Computed values

bixbyite indium sesquioxide in Ia-3, (F_{i}–Zr_{In}) defect complex, charge 0, on the In site with 6 O at 2.13 to 2.23 Å, atom: Zr with 6 O at 2.07 to 2.21 Å and 1 F at 2.12 Å, part of the defect by PBEsol ΔSCF on r2SCAN geometries (remark: such values missed their lab check, which had only other elements) => Zr 3d XPS chemical shift vs. Zr on the In site (q = +1) -0.30 eV